Calculations on a vacancy of Si next to interstitial H in 3C-SiC (F-43m) (3C polytype, charge -1, spin 1, about C3v symmetry, nucleus: C with 4 Si at 1.87 to 1.91 Å, 2.97 Å from the atom with the most spin, mean of 3 alike) with r2SCAN on HSE06 geometries (remark: in a test radical the isotropic part was over 25% off the all-electron value) yield a ¹³C Fermi contact term a of 6.01 MHz and an anisotropic ¹³C HFC A_aniso (A∥ = A_iso + 2A_aniso) of 1.47 MHz.